At the transition-state theory on rev-vdW-DF2//r2SCAN+rVV10 level, RuO4 adsorbed on a full inhibitor layer of isopropanol (bound by iPrOH → C3H7O* + ½ H2; 3.4 per nm²), less one molecule per cell, on bare Cu(111) (1.48 nm² cell) (remark: not checked against measurements; the inhibitors move aside, over an unknown barrier; with estimated vibrations) shows an activation energy of non-dissociative desorption at 250 °C (Arrhenius) of 2.68 eV, a log10 of the rate constant for non-dissociative desorption in s⁻¹ at 150 °C of -14.9, a log10 of the rate constant for non-dissociative desorption in s⁻¹ at 250 °C of -8.8 and a log10 of the rate constant for non-dissociative desorption in s⁻¹ at 350 °C of -4.6.
At the rev-vdW-DF2//r2SCAN+rVV10 level, the reaction HfCpCl3 → C5H4Cl3Hf* + H* (by C-H scission; HfCpCl3 = trichloro(cyclopentadienyl)hafnium) at a full inhibitor layer of aniline (bound by aniline → C6H6N* + ½ H2; 2.7 per nm²) on pristine W(110) (1.48 nm² surface unit cell) (remark: not checked against measurements) shows an ETS relative to the separated reactants of 0.78 eV, a transition-state energy relative to the adsorbed state of 1.44 eV, a ΔE‡ shift of the TS level by the inhibitor (inhibited − uninhibited, best site on each) of 3.23 eV and a ΔEr for forming the adsorbed products from the non-interacting reactants of 0.06 eV.
At the optB88-vdW//r2SCAN+rVV10 level, a full inhibitor layer of (tert-butyl)(dimethylamino)dimethylsilane (bound by SiMe2(tBu)(NMe2) → SiC8H20N* + ½ H2) on bare Ru(0001) (1.57 nm² cell, 1.9 molecules per nm²) (remark: r2SCAN+rVV10 missed its lab check on layers' densities and losses) shows an average reaction energy per molecule of -1.19 eV.
At the r2SCAN+rVV10 level, tetrakis(ethylmethylamido)hafnium adsorbed on amorphous SiO2 bearing 4.1 fluorine atoms per square nanometer (1.45 nm² surface unit cell) (remark: one patch of a glass that a learned potential made; the slab has a lower form) shows a μ_cell(after adsorption) − μ_cell(before adsorption), positive for the positive end outward of 0.84 e Å, a zero-point energy correction to the adsorption energy of 0.14 eV and a harmonic-limit adsorption entropy at 250 °C, 1 bar of -265 J/(mol K).
According to transition-state theory on rev-vdW-DF2//r2SCAN+rVV10, the reaction Mo(CO)6 → Mo(CO)5* + CO* at a full inhibitor layer of trimethoxy(phenyl)silane (bound by SiPh(OMe)3 → SiC8H11O2* + CH3O*; 1.1 per nm²) on bare TiN(100) (1.78 nm² cell, gas at 10 Pa) (remark: not checked against measurements; from a constrained structure, not a true saddle; with estimated vibrations) has a log10 of the rate constant from the adsorbed state in s⁻¹ at 250 °C of 13.0, a log10 of the rate constant of the reverse reaction in s⁻¹ at 250 °C of 8.3 and a log10 of the gross forward rate per site in s⁻¹ at 250 °C, not corrected for the reverse reaction of 4.1.
According to transition-state theory on optB88-vdW//r2SCAN+rVV10, trichloro(cyclopentadienyl)hafnium adsorbed on a full inhibitor layer of acetic acid (bound by AcOH + OH* → C2H3O2* + H2O; 6.7 per nm²), less one molecule per cell, on a-HfO2 (6.7 OH/nm²) (1.19 nm² surface unit cell) (remark: not checked against measurements; one patch of a glass that a learned potential made; with estimated vibrations) has an activation energy of non-dissociative desorption at 250 °C (Arrhenius) of 1.26 eV, a log10 of the rate constant for non-dissociative desorption in s⁻¹ at 150 °C of 3.7, a log10 of the rate constant for non-dissociative desorption in s⁻¹ at 250 °C of 6.6 and a log10 of the rate constant for non-dissociative desorption in s⁻¹ at 350 °C of 8.6.
According to transition-state theory on rev-vdW-DF2//r2SCAN+rVV10, the reaction MoH2(C5H5)* + H2 → MoH3* + CpH on amorphous Al2O3 with 7.2 OH per nm², carrying the product of O-H* + MoCp2H2 → O-MoH2(C5H5)* + CpH (1.11 nm² cell, gas at 10 Pa) (remark: not checked against measurements; a lower path may exist; a spin crossing wasn't calculated; one patch of a glass that a learned potential made; the slab has a lower form) has an Arrhenius activation energy of the surface reaction starting from the adsorbed state at 250 °C of 1.33 eV, a log10 of the rate constant from the adsorbed state in s⁻¹ at 250 °C of -2.9, a log10 of the rate constant of the reverse reaction in s⁻¹ at 250 °C of 6.3 and a log10 of the gross forward rate per site in s⁻¹ at 250 °C, not corrected for the reverse reaction of -10.4.
At the transition-state theory on optB88-vdW//r2SCAN+rVV10 level, MoCl5 adsorbed on a full inhibitor layer of benzenethiol (bound by PhSH → C6H5S* + ½ H2; 2.0 per nm²), less one molecule per cell, on pristine Mo(110) (1.54 nm² supercell, gas pressure 10 Pa) (remark: not checked against measurements; its electronic state is in doubt; with estimated vibrations) shows a log10 of the equilibrium site occupancy (fraction of sites) by the intact molecule at 400 °C, neglecting reactions of 0.0.